SiO₂ on Si₀.₇₅Ge₀.₂₅(110) with the in-plane lattice parameter of the Si₀.₇₅Ge₀.₂₅ fixed to that of Si, Si dangling bond (backed by three Si, a centre of the Pb family) with added F near the interface, d_int = 0.8 Å (in Si₀.₇₅Ge₀.₂₅, from interface #2)
functional: HSE06 hybrid DFT
remark: one site in one model; the site was built around H, so may be tight; a lower structure may be missing; not checked against measurements
binding energy (positive if bound) relative to interstitial F 9.5 Å into the Si0.75Ge0.25 (Fermi level at the VBM of Si0.75Ge0.25): 2.43 eV
binding energy (positive if bound) relative to interstitial F 9.5 Å into the Si0.75Ge0.25 (Fermi level at mid-gap of Si0.75Ge0.25): 2.88 eV
binding energy (positive if bound) relative to interstitial F 9.5 Å into the Si0.75Ge0.25 (Fermi level at the CBM of Si0.75Ge0.25): 2.58 eV